Simulation summary

CaHe2TiF6 (Fm-3m, cubic); DFT (PBEsol); lowest optical phonon frequency at Γ (imaginary shown as negative) 53.35 cm⁻¹; ⟨ε∞⟩ 2.198; orientationally averaged refractive index in the long-wavelength limit 1.482; optical anisotropy Δn (ne − no) 0.000
vanadium disulfide (VS2) (P4_2/mnm, tetragonal); HSE12s; volume 16.7 Å³/atom
Zn2Pt3Mo (P4/mmm, tetragonal); hybrid DFT (HSE06); computed VBM–CBM gap 0.00 eV
GeSi2C2Sn (P3m1, trigonal); r²SCAN-L; volume 15.7 Å³/atom
HfCu2Se3 (C2/m, monoclinic); DFT (PBEsol); lowest optical phonon frequency at Γ (imaginary shown as negative) 40.45 cm⁻¹; mean κ_lat (T = 300 K) 2.036 W/m-K; direction-averaged lattice contribution to the thermal conductivity at 300 K with every element isotopically pure 2.041 W/m-K
MgCdGe2P4 (I-4); optPBE-vdW; volume 23.0 Å³/atom
MgTi2O4 (Fd-3m), +1% uniaxial strain along [001]; hybrid DFT (HSE06); lowest optical phonon frequency at Γ (imaginary shown as negative) -78.40 cm⁻¹
oxygen (O) (Cmcm, orthorhombic); vdW-DF-cx (remark: without LO-TO splitting); highest Γ-point phonon frequency 1523 cm⁻¹